We ran HSE06 on monoclinic Pt₃CoGe₄ (space group #6) and found that its volume is 15 Å³/atom.
We ran PBEsol+D3 on K5AgO2Se (space group P4/mmm) (-2% uniaxial strain along [001]) and found that its electron effective mass is 0.47 m_e.
We ran GLLB-SC on tetragonal Cd₃S₂Se (space group #115) and found that its electron effective mass is 0.14 m_e.
When hexagonal TiCo₇ (space group #187) is calculated with PBEsol (remark: doubtful), the formation energy is -0.1 eV/atom.
We ran PBEsol on rhombohedral Cu₂RhBr₆ (space group #148) (on the lattice of Cu2RhCl6) and found that its magnetic moment is 0.1 μB/atom.
When tetragonal Fe₅PtPdNi₃ (space group #99) is calculated with PBEsol, the formation energy is 0.0 eV/atom.
When orthorhombic Cr₃Ru (space group #63) is calculated with PET-OMat-S (machine-learned potential), the volume is 12 Å³/atom.
When Fe3Ni (space group R-3m) is calculated with EAM (force field), the volume is 12 Å³/atom.